Computed values

Mn2TaS6 [C2/m]
functional: r²SCAN+rVV10
vibrational free energy at 50 K: 42 meV atom⁻¹
vibrational free energy at 100 K: 39 meV atom⁻¹
vibrational free energy at 200 K: 25 meV atom⁻¹
vibrational free energy at 298 K: 1 meV atom⁻¹
vibrational free energy at 600 K: -114 meV atom⁻¹
vibrational free energy at 1000 K: -324 meV atom⁻¹

Mg2Ga2Se3S2 [P-3m1]
functional: r²SCAN+rVV10
vibrational free energy at 50 K: 36 meV atom⁻¹
vibrational free energy at 100 K: 32 meV atom⁻¹
vibrational free energy at 200 K: 15 meV atom⁻¹
vibrational free energy at 298 K: -12 meV atom⁻¹
vibrational free energy at 600 K: -138 meV atom⁻¹
vibrational free energy at 1000 K: -364 meV atom⁻¹

LiCrSnS4 [Imma]
functional: r²SCAN
vibrational free energy at 50 K: 46 meV atom⁻¹
vibrational free energy at 100 K: 44 meV atom⁻¹
vibrational free energy at 200 K: 32 meV atom⁻¹
vibrational free energy at 298 K: 11 meV atom⁻¹
vibrational free energy at 600 K: -95 meV atom⁻¹
vibrational free energy at 1000 K: -293 meV atom⁻¹

IrSbP [P21/c]
functional: r²SCAN
vibrational free energy at 50 K: 42 meV atom⁻¹
vibrational free energy at 100 K: 39 meV atom⁻¹
vibrational free energy at 200 K: 25 meV atom⁻¹
vibrational free energy at 298 K: 2 meV atom⁻¹
vibrational free energy at 600 K: -112 meV atom⁻¹
vibrational free energy at 1000 K: -322 meV atom⁻¹

IrSe2F [C2/m]
functional: r²SCAN
vibrational free energy at 50 K: 37 meV atom⁻¹
vibrational free energy at 100 K: 34 meV atom⁻¹
vibrational free energy at 200 K: 18 meV atom⁻¹
vibrational free energy at 298 K: -8 meV atom⁻¹
vibrational free energy at 600 K: -129 meV atom⁻¹
vibrational free energy at 1000 K: -350 meV atom⁻¹

SrAu2 [Imma]
functional: r²SCAN
vibrational free energy at 50 K: 13 meV atom⁻¹
vibrational free energy at 100 K: 3 meV atom⁻¹
vibrational free energy at 200 K: -32 meV atom⁻¹
vibrational free energy at 298 K: -80 meV atom⁻¹
vibrational free energy at 600 K: -270 meV atom⁻¹
vibrational free energy at 1000 K: -582 meV atom⁻¹

BaSrMgP2 [Cmc21]
functional: r²SCAN+rVV10
vibrational free energy at 50 K: 32 meV atom⁻¹
vibrational free energy at 100 K: 28 meV atom⁻¹
vibrational free energy at 200 K: 9 meV atom⁻¹
vibrational free energy at 298 K: -21 meV atom⁻¹
vibrational free energy at 600 K: -154 meV atom⁻¹
vibrational free energy at 1000 K: -390 meV atom⁻¹

Ag2GeTeO6 [P-31c]
functional: r²SCAN
vibrational free energy at 50 K: 64 meV atom⁻¹
vibrational free energy at 100 K: 61 meV atom⁻¹
vibrational free energy at 200 K: 48 meV atom⁻¹
vibrational free energy at 298 K: 28 meV atom⁻¹
vibrational free energy at 600 K: -69 meV atom⁻¹
vibrational free energy at 1000 K: -253 meV atom⁻¹

Ca6InO8 [Fm-3m]
functional: r²SCAN
vibrational free energy at 50 K: 53 meV atom⁻¹
vibrational free energy at 100 K: 52 meV atom⁻¹
vibrational free energy at 200 K: 43 meV atom⁻¹
vibrational free energy at 298 K: 26 meV atom⁻¹
vibrational free energy at 600 K: -67 meV atom⁻¹
vibrational free energy at 1000 K: -247 meV atom⁻¹

cesium thiocyanate [Pnma]
functional: r²SCAN+rVV10
vibrational free energy at 50 K: 70 meV atom⁻¹
vibrational free energy at 100 K: 64 meV atom⁻¹
vibrational free energy at 200 K: 41 meV atom⁻¹
vibrational free energy at 298 K: 9 meV atom⁻¹
vibrational free energy at 600 K: -124 meV atom⁻¹
vibrational free energy at 1000 K: -355 meV atom⁻¹

rubidium chloride [Pm-3m]
functional: r²SCAN+rVV10
vibrational free energy at 50 K: 17 meV atom⁻¹
vibrational free energy at 100 K: 10 meV atom⁻¹
vibrational free energy at 200 K: -19 meV atom⁻¹
vibrational free energy at 298 K: -60 meV atom⁻¹
vibrational free energy at 600 K: -231 meV atom⁻¹
vibrational free energy at 1000 K: -518 meV atom⁻¹

iridarsenite (IrAs2) [P21/c]
functional: r²SCAN
vibrational free energy at 50 K: 37 meV atom⁻¹
vibrational free energy at 100 K: 35 meV atom⁻¹
vibrational free energy at 200 K: 20 meV atom⁻¹
vibrational free energy at 298 K: -4 meV atom⁻¹
vibrational free energy at 600 K: -122 meV atom⁻¹
vibrational free energy at 1000 K: -337 meV atom⁻¹